DFT results

We ran MACE-MPA-0 (machine-learned potential) on monoclinic Mg4 S1 Se1 Te3 Zn1 [Cm] and found that its lowest optical phonon at the zone centre (negative if imaginary) is 48.78 cm⁻¹.